First-principles data

| crystal | symmetry | system | theory | remark | result | measured |
|---|---|---|---|---|---|---|
| cubic Hf₃N₄ | I4̄3d, no. 220 | substitutional O on the N site (O_N), on 1 of 16 sublattice sites | DFT (PBEsol) | - | calculated widest gap near the Fermi level 1.056 eV; calculated gap between filled and empty levels 0.000 eV | undoped Hf3N4 (cubic (c-Hf3N4), I-43d): band gap 1.8 eV |
| beta-Co | - | neutral single vacancy (V_Co), supercell of 27 atoms | revPBE | - | density of states within about 0.4 eV of the Fermi level 1.142 states/eV per atom; spin polarisation near the Fermi level -63.72 %; net spin moment of the cell 41.75 μB; largest spin moment on one atom 1.688 μB | - |
| Nb2W2S4TeSe3 | - | sheet | DFT (PBE) | - | density of states within about 0.4 eV of the Fermi level 0.489 states/eV per atom | - |
| Ge2Sc3BiSe4Te4 | Pmm2 | - | DFT (PBE) | doubtful: the cell and its end members may not have kept one structure | energy of mixing from GeSc2Se2Te2 and GeBi2Se2Te2 in the Pmm2 structure 7.717 meV/atom | - |
| α-quartz GeO₂ (0001) surface | - | film 5.6 angstroms in thickness | DFT (PBEsol) | doubtful: it includes the strain energy of another functional's geometry | surface energy 1.80 J/m2 | - |
| monoclinic CrN₅Ti₃Zr | Cm, no. 8 | - | DFT (PBEsol) | - | mean distance from Cr to its 6 nearest neighbours 2.119 Å; mean distance from Zr to its 6 nearest neighbours 2.171 Å | - |
| Cl₃Cr | - | 2D sheet | r2SCAN meta-GGA | doubtful: it includes the strain energy of another functional's geometry | formation energy -1.51 eV/atom | - |
| IrCoGeSi | P21 | - | DFT (PBEsol) | doubtful | density of states within about 0.2 eV of the Fermi level 0.256 states/eV per atom | - |
| CuAgI2 | P-4m2 | - | MACE-MPA-0 (machine-learned potential) | - | bulk modulus 32 GPa | - |
| rhombohedral Sb | R3̄m, no. 166 | substitutional Pb (Pb_Sb), on 1 of 32 sublattice sites | DFT (PBEsol) | - | density of states within about 0.4 eV of the Fermi level 0.271 states/eV per atom | - |
| trigonal Mo₄S₃Te₅ | P3m1, no. 156 | substitutional Se on the Te site (Se_Te) (site 1 of 5), on 1 of 15 sublattice sites | rev-vdW-DF2 | doubtful | lattice constant c 26.63 Å | - |
| orthorhombic Al₄Tb | Imma, no. 74 | - | PET-OMat-S (machine-learned potential) | - | formation energy -0.35 eV/atom | - |
| B₂Zr | - | (112̄0)-cut slab, roughly 9 Å in thickness, outermost Zr sites occupied by Nb | r2SCAN+rVV10 | - | work function 4.90 eV | - |
| GaInO3 | R32 | - | DFT (PBEsol) | - | density 6.907 g/cm³; mean distance to the nearest neighbour 2.029 Å; lattice constant a 5.280 Å; lattice constant c 13.90 Å; mean distance from In to its 6 nearest neighbours 2.182 Å | - |
| MoS₄Ta | - | substitutional P on the S site (P_S) (next to 1 Mo and 2 Ta) in a sheet, 4.17% P substitution | DFT (PBE) | - | work function 5.92 eV | - |
| monoclinic AlN₄Sc₃ (010) surface | C2/m, no. 12 | film 6.2 angstroms in thickness | r2SCAN meta-GGA | - | mean distance to the nearest neighbour 1.980 Å; distance between the film's outermost nuclei 4.688 Å; shortest distance between two atoms 1.862 Å | - |